DFT results

According to r2SCAN+rVV10, GeSi2O6 in No. 5 has a density of 3.30 g/cm³, an energy above competing phases of 49 meV/atom and a cohesive energy of 6.01 eV/atom. At the HSE06 level, Ag4(SO4)Te in P213 shows a formation energy of -0.73 eV per atom.